Compound  Symmetry  Theory  Result
orthorhombic Ca3MgZn  Cmcm  r²SCAN  Bader partial charge averaged over Ca sites 1.15 e; Bader partial charge averaged over Mg sites -1.43 e; Bader partial charge averaged over Zn sites -2.01 e
tetragonal Rh2CoGa  P4/mmm  r²SCAN  Bader partial charge averaged over Rh sites -0.56 e; Bader partial charge averaged over Co sites 0.49 e; Bader partial charge averaged over Ga sites 0.62 e
BaCaSiS4  P21/m  r2SCAN+rVV10  Bader partial charge averaged over Ba sites 1.53 e; Bader partial charge averaged over Ca sites 1.55 e; Bader partial charge averaged over Si sites 2.72 e; Bader partial charge averaged over S sites -1.45 e
CsFeUSe3  Cmcm  r2SCAN+rVV10  Bader partial charge averaged over Cs sites 0.80 e; Bader partial charge averaged over Fe sites 0.69 e; Bader partial charge averaged over U sites 1.84 e; Bader partial charge averaged over Se sites -1.11 e
orthorhombic Sc3Al5  Cmcm  r²SCAN  Bader partial charge averaged over Sc sites 1.36 e; Bader partial charge averaged over Al sites -0.82 e
triclinic CaLaFeVO6  P1  r2SCAN+U  Bader partial charge averaged over Ca sites 1.61 e; Bader partial charge averaged over La sites 2.15 e; Bader partial charge averaged over Fe sites 1.91 e; Bader partial charge averaged over V sites 2.21 e; Bader partial charge averaged over O sites -1.31 e
cubic La6FeBi2  Fm-3m  r2SCAN+rVV10  Bader partial charge averaged over La sites 0.81 e; Bader partial charge averaged over Fe sites -1.39 e; Bader partial charge averaged over Bi sites -1.73 e
monoclinic Na2Mn2(C2O4)(SO3)2·2H2O  C2/c  r2SCAN+U+rVV10  Bader partial charge averaged over Na sites 0.90 e; Bader partial charge averaged over Mn sites 1.60 e; Bader partial charge averaged over H sites 0.62 e; Bader partial charge averaged over C sites 1.74 e; Bader partial charge averaged over S sites 2.60 e; Bader partial charge averaged over O sites -1.35 e
orthorhombic Ta3IrN  Cmcm  r²SCAN  Bader partial charge averaged over Ta sites 1.30 e; Bader partial charge averaged over Ir sites -1.99 e; Bader partial charge averaged over N sites -1.91 e
tetragonal Ca2CuAu4Al3  P-4m2  r²SCAN  Bader partial charge averaged over Ca sites 1.46 e; Bader partial charge averaged over Cu sites 0.03 e; Bader partial charge averaged over Au sites -1.98 e; Bader partial charge averaged over Al sites 1.65 e
monoclinic C14H16N2O4  Pc  r2SCAN+rVV10  Bader partial charge averaged over C sites 0.38 e; Bader partial charge averaged over H sites 0.15 e; Bader partial charge averaged over O sites -1.25 e; Bader partial charge averaged over N sites -1.33 e
orthorhombic Rh5Ir3  Pmm2  r²SCAN  Bader partial charge averaged over Rh sites 0.04 e; Bader partial charge averaged over Ir sites -0.06 e
C14H12N2O2  Pc  r2SCAN+rVV10  Bader partial charge averaged over C sites 0.26 e; Bader partial charge averaged over H sites 0.11 e; Bader partial charge averaged over O sites -1.21 e; Bader partial charge averaged over N sites -1.31 e
monoclinic CuMgMn3O8  C2/m  r2SCAN+U  Bader partial charge averaged over Cu sites 1.28 e; Bader partial charge averaged over Mg sites 1.76 e; Bader partial charge averaged over Mn sites 1.98 e; Bader partial charge averaged over O sites -1.12 e
orthorhombic ScPd  Pnma  r²SCAN  Bader partial charge averaged over Sc sites 1.57 e; Bader partial charge averaged over Pd sites -1.57 e
rhombohedral CsNa2Au3Sb2  R-3m  r2SCAN+rVV10  Bader partial charge averaged over Cs sites 0.68 e; Bader partial charge averaged over Na sites 0.84 e; Bader partial charge averaged over Au sites -0.52 e; Bader partial charge averaged over Sb sites -0.40 e